| Crystal | Symmetry | Case | Theory | Result |
|---|---|---|---|---|
| NaIn$_3$As$_2$S$_2$ | P$\bar{4}$m2 | - | DFT (PBEsol) | hole effective mass (harmonic mean over directions) 0.138 m0; arithmetic mean of the Voigt and Reuss shear moduli 15.46 GPa; polycrystalline Young's modulus (Hill) 41.52 GPa; C$_{11}$ 82.49 GPa; C$_{12}$ 19.09 GPa |
| manganese zinc carbide Mn$_2$ZnC | R$\bar{3}$m | - | mBEEF | net spin moment 1.27 μB/atom |
| VPd3 | Fmmm | -1% biaxial strain in the (001) plane | PET-OMat-S (machine-learned potential) | E(ε) − E(0) 2.286 meV per atom; average in-plane stress (tensile positive) -2.551 GPa |
| chromium palladium telluride CrPd$_5$Te | P4/mmm | - | DFT (PBEsol) | density of states within about 0.4 eV of the Fermi energy 0.790 states/eV per atom; largest local spin magnetic moment μ$_{spin}$ 3.211 Bohr magnetons |
| Sr$_2$Mg$_2$SiGa | P2$_1$/m | - | vdW-DF-cx | calculated band gap 0.00 eV |
| zinc antimonide Zn$_3$Sb$_2$ | P$\bar{3}$m1 | - | DFT (PBEsol) | bulk modulus 59 GPa |
| W-Mo-Ru compound W$_3$Mo$_2$Ru$_3$ | Pm | at 15 GPa | DFT-LDA | density of states within about 0.2 eV of the Fermi energy 0.965 states/eV per atom |
| sodium ruthenium oxide NaRuO$_3$ | P2$_1$/m | - | AM05 | density of states within about 0.2 eV of the Fermi energy 0.562 states/eV per atom; spin polarization P close to the Fermi level 56.14 %; largest local spin magnetic moment μ$_{spin}$ 0.585 Bohr magnetons |
| Ca3SiN3 | R-3 | - | DFT (r2SCAN) | calculated band gap 0.69 eV |
| MnSb$_4$Se$_7$ | C2/m | spins 120° spiral | DFT (r2SCAN) | net spin moment 0.00 μB/atom |
| Cr-Pt-Cd compound CrPt$_2$Cd | P4/mmm | +2.4% uniaxial strain along [110], other dimensions held | hybrid DFT (HSE06) | net spin moment 0.00 μB/atom |
| Cd2GeSe4 | I-42m | - | hybrid DFT (HSE06) | calculated E$_g$ (direct) 2.389 eV; hole effective mass (harmonic mean over directions) 0.747 m0 |
| Mn-Ru-Co compound MnRu$_5$Co$_6$ | Cmmm | - | hybrid DFT (HSE06) | density of states within about 0.4 eV of the Fermi energy 0.526 states/eV per atom; spin polarization P close to the Fermi level 10.64 %; largest local spin magnetic moment μ$_{spin}$ 3.701 Bohr magnetons |
| Ru-Ni-Al compound Ru$_2$NiAl$_4$ | R$\bar{3}$m | - | hybrid DFT (HSE06) | lowest zone-center optical phonon frequency (negative if imaginary) 93.51 1/cm |
| SnGeTe$_2$ | R$\bar{3}$m | - | DFT (r2SCAN) | E$_f$ -0.12 eV/atom |
| CS$_2$ | Cmce | at 2 GPa | r2SCAN+D3(BJ) | hole effective mass (harmonic mean over directions) 0.844 m0; median optical transition energy E$_{med}$ 4.228 eV |
| palladium selenide Pd$_3$Se$_4$ | C2/m | -1% uniaxial strain along [100] | DFT (r2SCAN) | cell volume per atom 19.6 Å³/atom |
| Ni-Ag-Pd-Sn compound NiAgPd$_2$Sn$_2$ | P3m1 | - | MACE-MPA-0 (machine-learned potential) | arithmetic mean of the Voigt and Reuss shear moduli 24.66 GPa; polycrystalline Young's modulus (Hill) 68.50 GPa; C$_{11}$ 161.9 GPa; C$_{12}$ 98.18 GPa; C$_{13}$ 72.27 GPa; C$_{33}$ 129.4 GPa |
| TlVF8 | Amm2 | on the lattice of TlNbF8 | G0W0+BSE | E$_B$ of the lowest-lying direct exciton 2.468 eV |
| Zr2FeCo | P4/mmm | - | DFT (PBEsol) | orbital contribution to the magnetic moment of the most magnetic element 0.015 Bohr magnetons |
| Nb10Sn7 | P-31m | - | PET-OMat-S (machine-learned potential) | lowest zone-center optical phonon frequency (negative if imaginary) 66.74 1/cm |
| Nb8Ru | I4/mmm | +1% uniaxial strain along [100] | DFT (r2SCAN) | c lattice constant 3.253 angstrom; D$_{calc}$ 8.939 g cm⁻³; avg. NN distance r$_{NN}$ 2.796 angstrom; shortest bond length from Nb to its first coordination sphere 2.782 angstrom; d$_{max}$ from Nb to its first coordination shell 3.338 angstrom; mean ε$_{trans}$ -0.339 % |
| Zr-Hg-Al compound Zr$_2$HgAl | P4/mmm | - | PET-OMat-S (machine-learned potential) | E$_f$ -0.33 eV/atom |
| Si$_4$CSn$_2$Ge | P1 | Cm order with 67% unlike pairs | optPBE-vdW | density of states within about 0.4 eV of the Fermi energy 0.189 states/eV per atom |